DFT results

According to LDA, YPdAl (P-62m, No. 189) (at the lattice parameters of YCuAl) has a density of states within about 0.2 eV of the Fermi level of 0.692 states/eV per atom.
At the PBEsol level, PtPdGeSi (Pmc21, No. 26) (at the lattice parameters of PtNiGeSi) shows a density of states within about 0.2 eV of the Fermi level of 0.230 states/eV per atom.
At the r²SCAN level, TaMoN2 (R-3m, No. 166) shows a density of states within about 0.2 eV of the Fermi level of 0.653 states/eV per atom and a mean Fermi velocity of 5.584 10⁵ m/s.
At the PBEsol level, Ti4BNS2 (P-3m1) (remark: doubtful) shows a density of states within about 0.2 eV of the Fermi level of 0.196 states/eV per atom.
According to LDA, K2NiF4-type Sr2CrO4 has a density of states within about 0.2 eV of the Fermi level of 0.344 states/eV per atom, a spin polarisation near the Fermi level of 85.67 % and a largest spin moment on one atom of 1.555 μB.
According to PBEsol, VNbO4 (Cmmm) (+2% biaxial strain in the (010) plane) has a density of states within about 0.2 eV of the Fermi level of 0.595 states/eV per atom, a spin polarisation near the Fermi level of 84.79 %, a largest spin moment on one atom of 1.259 μB, an energy relative to the unstrained cell of 13.91 meV/atom and a mean in-plane stress, positive in tension of 10.10 GPa.
According to LDA, WSiC2 (R3m, No. 160) has a density of states within about 0.2 eV of the Fermi level of 0.390 states/eV per atom and a mean Fermi velocity of 3.427 10⁵ m/s.
According to PBEsol, HfSiCSn (Pmm2) has a density of states within about 0.2 eV of the Fermi level of 0.710 states/eV per atom and a mean Fermi velocity of 3.298 10⁵ m/s.
According to r²SCAN, Li2Cl3 (R-3c, No. 167) has a density of states within about 0.2 eV of the Fermi level of 1.079 states/eV per atom.
At the rSCAN level, Cu3PdN (Pm-3m) (+3% biaxial strain in the (110) plane, other dimensions held) shows a density of states within about 0.2 eV of the Fermi level of 0.102 states/eV per atom.
At the PBEsol level, Ba2FeMoSe6 (I4/m) (at 1.5 GPa) (remark: doubtful) shows a density of states within about 0.2 eV of the Fermi level of 0.504 states/eV per atom, a spin polarisation near the Fermi level of -67.64 % and a largest spin moment on one atom of 2.494 μB.
At the PBEsol level, CuAsF4 (Cmmm, No. 65) (remark: doubtful) shows a density of states within about 0.2 eV of the Fermi level of 0.408 states/eV per atom.
According to PBE, IrCu (P-6m2, No. 187) has a density of states within about 0.2 eV of the Fermi level of 1.199 states/eV per atom and a mean Fermi velocity of 3.004 10⁵ m/s.
According to r²SCAN, RhCu (P-6m2, No. 187) (at the lattice parameters of NiCu) has a density of states within about 0.2 eV of the Fermi level of 1.158 states/eV per atom and a mean Fermi velocity of 3.213 10⁵ m/s.
According to PBE, Ge3Si2C (Imm2, No. 44) (pressurized to 10 GPa) has a density of states within about 0.2 eV of the Fermi level of 0.095 states/eV per atom.
At the PBE level, Zr3CN (R3c, No. 161) (ε_biax = +2.4% in the (0001) plane) shows a density of states within about 0.2 eV of the Fermi level of 0.805 states/eV per atom, an energy relative to the unstrained cell of 19.80 meV/atom and a mean in-plane stress, positive in tension of 8.488 GPa.